DFT results

According to PBEsol+DMFT, NbTe3 [Cmcm] has a largest lasting moment of a d shell in the paramagnet of 0.042 μB, a largest instantaneous moment of a d shell of 1.737 μB and a mass enhancement of the quasiparticles of 1.040.
At the rVV10 level, a Cl_S center (site 2 of 4) in niobium tungsten vanadium sulfide (NbWV₂S₈) [Imm2] (1 in 16) shows a substitution energy of -0.56 eV.
According to r2SCAN, erbium nickel carbide (ErNiC₂) [Amm2] has a density of states within about 0.2 eV of the Fermi level of 0.856 states/eV per atom, a mean Fermi velocity of 1.313 10⁵ m/s, a spin polarisation near the Fermi level of -70.04 % and a largest spin moment on one atom of 2.914 μB.
At the r²SCAN+rVV10 level, an In_Tl center in intermetallic Li₅Tl₂ [R3̄m] (1 in 8) shows a density of states within about 0.4 eV of the Fermi level of 0.334 states/eV per atom.
According to PET-OMat-S (machine-learned potential), I substituting for Br (site 2 of 2) in CaH2PbO2Br2 [Cm] (1 in 8) has a substitution energy of 0.64 eV.
At the LDA level, a 2D form of titanium zirconium molybdenum telluride (Ti₂ZrMoTe₈) [P2/m] (2 layers) (remark: not the ground state; doubtful) shows a work function of 5.07 eV.
At the r2SCAN level, the (110) surface plane of iridium bismuth phosphide (IrBiP) [P2₁/c] (8.6 Å film) shows a calculated band gap of 0.00 eV.
At the PBEsol level, a Cᵢ× center in intermetallic Ti₃Pd₅ [Ibam] (32-atom cell, Pd-rich) (remark: doubtful: it relaxed to a cell whose proportions differ from the given one's by over 8%) shows a formation energy of 0.16 eV.